Q: What does r2SCAN + dilute-defect thermodynamics give for Al3Y (space group P63/mmc) (0.2 at.% excess Y) (remark: this method missed its lab check on diffusion in compounds; a lower path may exist)?
A: The in-plane (⟂ c) effective diffusion activation energy at 300 °C, Y vacancy mechanism, including formation and migration terms is 7.70 eV, the in-plane (⟂ c) effective diffusion activation energy at 300 °C, divacancy mechanism, including formation and migration terms is 7.19 eV and the Q_eff (E_f + E_m) for diffusion via Y interstitials, ⊥ c, 300 °C is 4.83 eV.

Q: What does B2GP-PLYP-D3(BJ)//ωB97X-D3(BJ) give for gaseous CoI(CO) (name: carbonyliodocobalt) (remark: not checked against measurements; a ground state's spin is unsure)?
A: The adiabatic ionization energy is 9.03 eV.

Q: What does PBEsol (partly with r2SCAN force constants) + T-matrix and Boltzmann transport give for a Nb-on-Si substitution in β-trisilicon tetranitride (direction-averaged, q = +1, n_def = 1e20 cm⁻³, carrier-phonon scattering not included) (remark: the same calculation in r2SCAN missed its lab check on dopants that give free carriers; the defect's scattering is probably a little low; may not be converged in the phonon mesh; this method makes the pure crystal's conductivity far too high)?
A: The added lattice thermal resistivity Δ(1/κ_L) at 300 K is 9.5 m K/kW.

Task: estimate the rev-vdW-DF2 result for CN_ads on ruthenium (0001).
Answer: net Bader charge of the adsorbate -0.77 e, ΔΦ upon adsorption (1 adsorbate per 1.02 nm²) 0.18 eV and largest harmonic frequency of the adsorbed species 1589 cm⁻¹

Q: What does r2SCAN+rVV10 give for an isolated slab with 6 metal-atom layers built from bulk ferroelectric Pca21 HfO2 in the (010) orientation (P ∥ c, 1 × (O → 2 Cl) per face, 26 Å² cell) (remark: not checked against measurements)?
A: The surface energy γ (mean of both faces, relative to the crystal and free HCl and H2O at 0 K) is 1.32 J m-2, the E_rel w.r.t. bulk monoclinic P21/c, HCl(g) and H2O(g) at 0 K is 406.6 meV per cation, the E_rel of the parent crystal (reference: bulk monoclinic P21/c) is 44.8 meV per cation, the reaction energy relative to the bare film per O replaced by 2 Cl, consuming HCl and releasing H2O (negative if favorable) is -1.657 eV, the vacuum-level difference ΔE_vac between the two sides (absolute value) is 0.00 eV and the change in ionization potential relative to the bare film (from the bulk VBM, averaged over both surfaces) is 1.06 eV.

Q: What does PBEsol ΔSCF on r2SCAN+rVV10 geometries give for a C atom (in C6H21HfN3O4Ta; bonded to 3 H and N; one of 6 alike) of the adsorbed product of the step Ta-O-H* + Hf(NMe2)4 → Ta-O-Hf(NMe2)3* + HNMe2 (earlier: TaCl5 binds at O-H and loses Cl as HCl, then H2O replaces the grafted group's Cl with OH, releasing HCl (four times)) on α-cristobalite SiO2(101) surface with 4.9 single silanol groups per nm² (areal coverage of 0.61 per square nanometer) (remark: its lab check passed, but had no case like this; the product may have lower forms)?
A: The E_B(C 1s) (adsorbate-free surface E_vac = 0, calibrated to one experimental line) is 290.52 eV.

Q: What does HSE06-D3(BJ)//r2SCAN+rVV10 give for the ligand transfer F* + AlCl(CH3)2 → CH3* + AlFCl(CH3), which hands CH3 to a top Al atom (originally bonded to 2 O and 2 F) on amorphous Al2O3 with 7.2 F per nm² (1.11 nm² cell) (remark: r2SCAN+rVV10 missed its lab check on barriers; a higher saddle may lie on the way; one patch of a glass that a learned potential made; the surface is metastable, as it has a lower form)?
A: The activation energy from the adsorbed state is 1.08 eV, the transition-state energy vs. reactants at infinite separation is -0.95 eV, the transition-state energy relative to the adsorbed products is 0.53 eV and the effective barrier including desorption, defined as the largest rise from any state to a later state is 1.89 eV.

Q: What does HSE06 give for a pair made of a C interstitial and substitutional C in diamond cubic elemental silicon (space group Fd-3m, #227) (lowest-energy configuration for each charge state) (remark: the spin is unsure)?
A: The relaxation volume in charge state 0 is -6.8 Å³, the minimum dE_f/dε over defect orientations for biaxial tensile strain in the (001) plane, charge state 0 is -34 meV/%, the upper bound over defect orientations of the formation energy change per unit tensile biaxial strain in the (001) plane, defect charge 0 is 225 meV/%, the strain sensitivity of the defect formation energy under [110] uniaxial tensile stress, signed minimum over orientations (q = 0) is -16 meV/% and the rate of change of the formation energy with uniaxial-stress tensile strain along [110], q = 0, highest value over orientations is 105 meV/%.

Q: What does r2SCAN-D4/SMD//B3LYP-D4 give for the aqueous cleavage of the Ge-Si bond of GeH2(SiH3)-SiH3 (a cluster model of SiGe) by two HF (3 further explicit waters, etchant at 1 mol/L, its parts already together, direct path with no adduct) (remark: this method missed its lab check; the change with temperature is unreliable; ωB97M-V's barriers for Ge and SiGe are far above those from measured etch rates)?
A: The common logarithm of the transition-state theory (TST) rate per bond per second with 1 molar pre-associated etchant at 80 °C is -13.9.

Q: What does r²SCAN give for Al migration by the interstitial mechanism in Ta4N3 (space group I4/mmm) (an ordered alloy)?
A: The Bader charge on Al in the most stable configuration is 0.86 e, the μ(Al) in the lowest-energy state is 0.0 μB, the defect relaxation volume in the ground state is 14.3 Å³ and the d_min(Al-Ta) in the lowest-energy configuration is 2.35 Å.

Q: What does r²SCAN give for an O atom (bonded to 2 Ga and 1 Zn; 3.00 Å from the defect) at an O vacancy (charge +2; the missing O was bonded to 1 In, 1 Ga and 1 Zn; nearest metals Zn at 2.1 Å, In at 2.5 Å, Ga at 3.0 Å, Ga at 3.1 Å and Ga at 3.5 Å) in InGaZnO4 quenched into the amorphous state at 270 K ps⁻¹ (remark: such values missed their lab check; a learned potential made the glass; the sign means little, as η is near 1)?
A: The ¹⁷O C_Q is 4.78 MHz and the quadrupolar asymmetry is 0.95.

Q: What does RPBE//r2SCAN+rVV10 give for the reaction Si2H6(g) → SiH3* + SiH3* (dissociative adsorption) at the two atoms of one dimer (bare Ge and bare Ge) on otherwise Cl-terminated Ge(001)-(2×1) (A = 2.56 nm² per surface cell) (remark: r2SCAN+rVV10 missed its lab check on barriers; the saddle may be that of another motion)?
A: The activation energy from the adsorbed state is 0.51 eV, the saddle-point energy relative to the separated reactants is 0.60 eV, the energy barrier of the reverse step is 1.58 eV and the overall energy barrier (largest rise from any state to a later one) is 0.60 eV.

Q: What does r²SCAN give for interstitial Ar in ZrO2 (space group P42/nmc) (remark: the spin is unsure; a lower state may be missing)?
A: The no. of unpaired electrons for defect charge +4 is 0.0, the no. of unpaired electrons for defect charge +2 is 0.0, the no. of unpaired electrons for defect charge 0 is 0.0, the no. of unpaired electrons for defect charge -1 is 1 and the on-site magnetic moment of Ar in the -1 charge state, integrated over the PAW sphere is -0.02 μB.

Task: estimate the r²SCAN result for O at a vacancy trap on the Ti sublattice of tetragonal dititanium nitride (space group P42/mnm, #136) (O coordination: 5 Ti + 2 N).
Answer: d_min(O-Ti) 1.99 Å, d_min(O-N) 2.54 Å and off-centre distance of oxygen from the closest ideal titanium site (vacated) 1.75 Å

Q: What does r²SCAN give for the sigma-17 [001] symmetric tilt boundary on (530) in face-centred cubic Cu (remark: this method missed its lab check)?
A: The γ_GB is 0.918 J m-2 and the interfacial excess volume per unit area is 0.29 Å.

Task: estimate the scalar-relativistic PBE0 result for an isolated pair of neutral Sc and Ti atoms (lowest electronic state found, relative to the separate atoms) (remark: not checked against measurements).
Answer: potential energy of interaction with the atoms 1.8 Å apart 0.154 eV and potential energy of interaction with the atoms 2 Å apart -0.466 eV

Q: What does r2SCAN ΔSCF on r2SCAN+rVV10 geometries give for a surface Ru atom (bonded to 6 Al and 4 Ru, and to O of the adsorbate; 0.1 Å above the adsorbate-free surface's top heavy atom; one of 2 alike) beside reacted N2O (split into N2 (on Ru) and O (on Al and Ru)) on pristine RuAl(110) (areal coverage of 1.00 per square nanometer) (remark: its lab check passed, but had no case like this; other products may be lower)?
A: The Ru 3d5/2 binding energy shift relative to the substrate peak is 0.40 eV, the initial-state contribution to the substrate-referenced ruthenium 3d5/2 binding-energy shift is 0.55 eV and the ΔBE_final(Ru 3d5/2) vs. substrate peak is -0.15 eV.

Task: estimate the r²SCAN result for N on O's site in amorphous In-Ga-Zn oxide (In:Ga:Zn = 2:1:3) (at an O site originally bonded to Ga at 1.89 Å, In at 2.09 Å, In at 2.19 Å) (remark: a learned potential made the glass; not checked against measurements, and a related check on crystals missed; a single hole may be bound too weakly; one site in one model; may include the glass's own relaxation).
Answer: effective correlation energy U 0.18 eV

Task: estimate the rev-vdW-DF2 result for SiI4 adsorbed on Co/Si-terminated CoSi(100) (remark: this method missed its lab check; an adsorbate has partly split).
Answer: ΔE_ads (negative for stable adsorption) -3.47 eV and ΔE_form with HI, SiH4 and H2 gases as the energy reference -6.13 eV

Task: estimate the RPBE//rev-vdW-DF2 result for CH3_ads on iridium (211) (remark: the same calculation in rev-vdW-DF2 missed its lab check on binding energies).
Answer: harmonic Gibbs free energy of adsorption at 10 Pa and 200 °C -0.96 eV, harmonic Gibbs free energy of adsorption at 10 Pa and 300 °C -0.71 eV and harmonic Gibbs free energy of adsorption at 10 Pa and 400 °C -0.47 eV

Q: What does RPBE//rev-vdW-DF2 give for Si-covered W(110) surface (atomic Si adlayer) (in-plane cell area 1.14 nm²) (remark: lies above a mixture of thinner and denser layers in rev-vdW-DF2)?
A: The E_f per adsorbate at 7.9 nm⁻² (average, referenced to SiH4(g) and H2(g)) is -0.90 eV.

Q: What does RPBE give for He hopping between interstitial positions in alpha-aluminium (path: the lowest for long-range travel)?
A: The E_mig is 0.11 eV.

Q: What does BEEF-vdW on rev-vdW-DF2 geometries give for an ordered monolayer of the carboxylic acid C13H26O2 (R-COOH → RCOO* + ½ H2, R = dodecyl) on clean Mo(110) (grafting density 4.77 molecules/nm², 1 per simulation cell) (remark: not checked against measurements; a carboxylate has bent over, and binds through its carbon too)?
A: The monolayer formation energy per molecule from the uncoated substrate and the vapor (negative values favorable) is -2.42 eV.

Q: What does LAK on r2SCAN geometries give for an In atom (bonded to 6 O at 2.11 to 2.40 Å) in amorphous In-Ga-Zn-O (In:Ga:Zn = 4:1:1) (pristine, quenched model 3) (remark: such values missed their lab check, which had only other elements; a learned potential made the glass)?
A: The ¹¹⁵In nuclear quadrupole coupling constant (C_Q) is 80 MHz.